## Mn₆ZnGeC₂ [P4/mmm, #123]
MACE-MPA-0 (machine-learned potential) results
formation energy per atom: -0.11 eV per atom

## Ge₄N₄OS [Cm, #8], -3% biaxial strain in the (001) plane, other dimensions held
HSE06@PBE results
calculated bandgap: 4.34 eV